crystal  symmetry  method  result  lab value
LuTeCl  P21/m  GGA-PBE  total magnetic moment per atom 0.00 Bohr magnetons per atom  -
CaTl2O2  R-3m  HSE  average volume per atom 20.1 Å3/atom  -
Li2FeIO6  R-3  r2SCAN+U  theoretical density 4.86 g cm⁻³; energy above the convex hull of competing phases 6 meV/atom  -
LaZnIn3  I4mm  r²SCAN  total magnetic moment per atom 0.00 Bohr magnetons per atom  -
Hg2WO4  C2/c  an optimally tuned hybrid (PBE-based, with a spin-orbit correction)  offset of the lowest direct gap above the band gap, calculated with the optimally tuned hybrid 0.79 eV  -
Li4Si  I4/m  linear response in r2SCAN  λ_ep 0.19  -
Al4Zn4YP8  P-3m1  r²SCAN  r2SCAN full-QHA average linear CTE at 300 K 7.0 ppm/°C; r2SCAN phonon-mode CTE compensation ratio −α_neg/α_pos at 300 K 13 %  -
(NO2)BF4  P1  optB86b-vdW  total magnetic moment per atom 0.00 Bohr magnetons per atom  -
ThNF  R-3m  r2SCAN+D4  static dielectric constant ε_0 18.4  -
K4GeP4S12  C2/c  HSE  theoretical VBM–CBM gap 3.16 eV  K4GeP4S12 (monoclinic): band gap 3.0 eV (single crystal)
SrS4O13  P1  r²SCAN  static dielectric constant ε_0 4.9  -
Ga19Na6N18  P3m1  r²SCAN  formation energy -0.51 eV/atom  -